Simulation summary

Q: What does SevenNet-0 (machine-learned potential) give for monoclinic InGaAl₂O₆ in Cm?
A: The average volume per atom is 11.3 Å^3/atom.